crystal & space group & case & theory & remark & result \\
\hline
InMe3 adsorbed on bare β-Si3N4(0001) & - & coverage 0.67 per nm², intact & HSE06-D3//r²SCAN+rVV10 & not checked against measurements; partly dissociated, with a bond stretched by over 18%; the surface is metastable, as it has a lower form; at best metastable, as a reacted form is lower in r2SCAN+rVV10 & adsorption energy (negative if bound) -3.38 eV \\
In-Ga-Zn oxide (amorphous, 2:1:1 metal atomic ratio) & - & Zn atom (bonded to 3 O; to 4 O without the defect; 3.80 Å from the defect) at an O vacancy holding two H (charge +2; as one H on metal and a hydroxyl; the missing O was bonded to 2 In and 2 Zn; nearest metals Zn at 1.9 Å, In at 2.2 Å, In at 2.2 Å, Zn at 2.6 Å and Zn at 3.5 Å) & LAK on r²SCAN geometries & such values missed their lab check; a learned potential made the glass & quadrupole coupling C_Q of ⁶⁷Zn 52.2 MHz \\
Pb-doped antipolar orthorhombic Pbca HfO₂ with 6.25% Pb on the cation sites and 3.12% charge-compensating O vacancies on the O sites & - & stress-free, one quasi-random Hf30Pb2O62 cell & r²SCAN+rVV10 & - & effective coordination number of Pb 5.5; mean bond length of Pb 2.423 Å; effective coordination number of Hf 6.7; mean bond length of Hf 2.128 Å; effective coordination number of O 3.3; mean bond length of O 2.130 Å \\
removal of one bromine atom from an isolated MgBr₂ molecule to leave MgBr & - & - & ωB97M-V//ωB97X-D3(BJ) & not checked against measurements & bond dissociation energy at 0 K 4.09 eV \\
In-Ga-Zn oxide (amorphous, 1:2:1 metal atomic ratio) & - & Ga atom (neighbours O at 1.93, 1.94, 1.99 and 2.09 Å; nearest metal Zn at 2.90 Å; 1.97 Å from the defect) with the most spin in its sphere at an O vacancy (charge +1; the missing O was bonded to 1 In, 1 Ga and 1 Zn; nearest metals Ga at 2.0 Å, Zn at 2.0 Å, In at 2.9 Å, Ga at 3.1 Å and Ga at 3.2 Å) & LAK on r²SCAN geometries & a learned potential made the glass; this form is never the stable one in HSE06 & net s spin on the atom (in its PAW sphere) 0.093 electrons; net p spin on the atom (in its PAW sphere) 0.096 electrons; net d spin on the atom (in its PAW sphere) 0.006 electrons \\
hydroxylated α-Al2O3(0001), with 15.3 bridging OH per nm² & - & reaction O-H* + W(NtBu)2(NMe2)2 → O-W(NtBu)2(NMe2)* + HNMe2 (first ligand exchange), 1.37 nm² cell & RPBE//r²SCAN+rVV10 & not checked against measurements; includes a rearrangement after desorption; other bonds change too & desorption energy of the gaseous product -1.66 eV \\
GaInO₄Zn & R3m, No. 160 & Hf(Ga), ordered model, charge +1, no free-carrier scattering, 1e20 defects/cm³ & PBEsol (partly with r²SCAN force constants) + T-matrix and Boltzmann transport & the same calculation in r2SCAN missed its lab check on dopants that give free carriers; the defect's scattering is probably a little low; the real, disordered material conducts heat much less well & lattice thermal conductivity at 300 K (perpendicular to c) 21.4 W/(m K); lattice thermal conductivity at 300 K (along c) 16.6 W/(m K) \\
ZrO2 & P42/nmc & interstitial Cu & HSE06 & a lower state may be missing; this method missed its lab check on levels & emission width at 300 K (electron capture at charge +2) 0.79 eV \\
gas-phase reaction ZnH(OiPr) → ZnH2 + Me2CO & - & - & ωB97M(2)//PBE0-D3(BJ) & not checked against measurements & activation enthalpy at 298 K (one step) 133.5 kJ/mol \\
bare (001) surface of C54-TiSi₂ & - & surface Ti atom (bonded to 8 Si, and to C of the adsorbate; level with the adsorbate-free surface's top heavy atom) beside intact adsorbed W(CO)6, coverage 0.64 per nm² & r²SCAN ΔSCF on r²SCAN+rVV10 geometries & its lab check passed, but had no case like this; the thin slab distorts; the surface is metastable, as it has a lower form; at best metastable, as a reacted form is lower & core-level Ti 2p3/2 binding-energy shift (relative to the substrate's own line) 0.52 eV; initial-state part of the Ti 2p3/2 shift (relative to the substrate's own line) 0.82 eV; final-state (screening) part of the Ti 2p3/2 shift (relative to the substrate's own line) -0.30 eV \\
gaseous MoO2Cl(NEtMe)⁻ & - & doublet, anion of: chloro(ethylmethylamido)dioxomolybdenum & ωB97X-D3(BJ) & - & zero-point energy 3.195 eV \\
amorphous In-Ga-Zn oxide (In:Ga:Zn = 4:2:3) & - & O atom (bonded to 3 In and 1 Zn; 3.93 Å from the defect) at interstitial H (charge -1; as a hydroxyl; nearest metals In at 2.6 Å, In at 2.7 Å, In at 3.0 Å, Zn at 3.0 Å and In at 3.2 Å) & HSE06 on r²SCAN geometries & such values missed their lab check; a learned potential made the glass; metals trap two of the electrons, and in HSE06 such forms are almost never as stable as charge +1; the sign means little, as η is near 1 & quadrupole coupling C_Q of ¹⁷O 2.16 MHz \\
uncovered (110) face of molybdenum & - & I atom (bonded to Hf, and to 3 Mo of the surface; one of 3 alike) of intact adsorbed HfI4, coverage 0.89 per nm² & RPBE ΔSCF on r²SCAN+rVV10 geometries & its lab check passed, but had no case like this; partly dissociated, with a bond stretched by over 18% & core-level I 3d5/2 binding energy (from the Fermi level, calibrated to one measured line) 620.56 eV \\
conversion of the adsorbates Al(CH₃CH(CH₂)CH₃)3Br and TiBr₃ into the adsorbates Al(CH₃CH(CH₂)CH₃)2Br and Ti(CH₃CH(CH₂)CH₃)Br₃ on Al₃Ti(110) terminated by aluminum & - & - & harmonic transition-state theory on RPBE//rev-vdW-DF2 & - & log10 of the backward rate constant in s⁻¹ (300 °C, per site at unit coverages) 5.3 \\
a free-standing (100) film of 6 cation layers cut from antipolar orthorhombic (Pbca) Hf0.5Zr0.5O2 & - & indexed on a 10.0 × 5.2 × 5.1 Å cell, Hf and Zr in alternate planes, with 1 H2O taken up on each face per 27 Å² cell & r²SCAN+rVV10 & not checked against measurements & surface stress along the cell's 5.06 Å edge (positive if tensile) -2.82 N/m; surface stress perpendicular to the cell's 5.06 Å edge (positive if tensile) 0.43 N/m; magnitude of the shear surface stress along the cell's 5.06 Å edge 0.01 N/m \\
aqueous-phase [Mg(NH₂OH)(OH)(H₂O)₄]+ & - & octahedral, singlet, ligand bound by 1 amine N, protonated at O on N; ligand, in any protonation state: hydroxylamine & B3LYP-D4/C-PCM with no outer waters & - & highest harmonic wavenumber 3839 cm-1 \\
Mn at the Σ11 (113)[11̄0] symmetric tilt grain boundary in fcc Rh & - & substituting for Rh, 1.19 solute atoms per nm² & LDA + Landauer transport & the same calculation in r2SCAN missed its lab check on pure metals' clean boundaries; what a magnetic solute adds depends strongly on the functional; may not be converged & specific resistance of one spin channel alone (spin up) 0.421 fΩ m²; specific resistance of one spin channel alone (spin down) 0.486 fΩ m² \\
Ni₂Si₂Zr & I4/mmm, No. 139 & r2SCAN structure & r²SCAN + spin-orbit coupling & - & ballistic conductance per area (across the (001) plane) 0.903 ×10¹⁵ S/m²; ballistic conductance per area (across the (100) plane) 0.698 ×10¹⁵ S/m²; ballistic conductance per area (across the (110) plane) 0.670 ×10¹⁵ S/m²; ballistic conductance per area (across the (101) plane) 0.745 ×10¹⁵ S/m²; ballistic conductance per area (across the (111) plane) 0.681 ×10¹⁵ S/m² \\
Pt adatom on a free-standing 1H-MoS₂ monolayer with a single top-side S vacancy, biaxially stretched by 2% & - & - & RPBE on r²SCAN+rVV10 geometries & not checked against measurements & barrier to pass through the sheet from where it lands (from above) 4.66 eV; barrier to pass through the sheet from where it lands (from below) 2.16 eV \\
the gas-phase dissociative ionization e⁻ + RhCp(CO)(NCMe) → RhCp(NCMe) + CO⁺ + 2 e⁻ & - & NCMe: acetonitrile & r²SCAN-D4//ωB97X-D3(BJ) & not checked against measurements & thermochemical threshold energy at 0 K 16.30 eV \\
I atom transfer from adsorbed SiH₃I to the Si-terminated NbSi₂(101̄2) surface, leaving SiH₃* & - & - & r²SCAN+rVV10//rev-vdW-DF2 & the same calculation in rev-vdW-DF2 missed its lab check; it probably has a faster way to split & activation barrier from the adsorbed reactant 0.25 eV; energy of the transition state relative to the gas-phase reactant -0.28 eV \\
beta-Ga₂O₃ & - & Cr(Ga), charge 0, spin 3/2, on the Ga site with 6 O at a mean 2.00 Å, about Cs symmetry, nucleus: Ga with 6 O at 1.94 to 2.08 Å, 3.08 Å from the atom with the most spin, mean of 2 alike & HSE06 & the isotropic part lacks core polarization & isotropic ⁶⁹Ga hyperfine coupling a 15.7 MHz; axial ⁶⁹Ga hyperfine coupling b (A∥ = a + 2b) 0.86 MHz \\
H₂_ads on ruthenium (0001) & - & - & rev-vdW-DF2 & this method missed its lab check on binding energies & harmonic free energy of adsorption at 10 Pa (200 °C) 0.40 eV; harmonic free energy of adsorption at 10 Pa (300 °C) 0.59 eV; harmonic free energy of adsorption at 10 Pa (400 °C) 0.78 eV \\
bare Cu(111) versus amorphous SiO2 with 4.1 OH per nm² & - & initial uptake of HfCl4 after the inhibitor acetylacetone (enol) (100 Pa; a full layer wherever it stays), precursor at 10 Pa & transition-state theory on r²SCAN+rVV10 (no better than guessing on published processes) & this method missed its lab check on sticking probabilities; first steps on ideal surfaces, not a film's selectivity; one patch of a glass that a learned potential made; the slab has a lower form; this approach missed its lab check on selectivity; uptake on Cu(111) may be too high & log10 of the uptake rate on Cu(111) over that on SiO2 (150 °C) 0.0; log10 of the uptake rate on Cu(111) over that on SiO2 (250 °C) 0.0; log10 of the uptake rate on Cu(111) over that on SiO2 (350 °C) 0.0 \\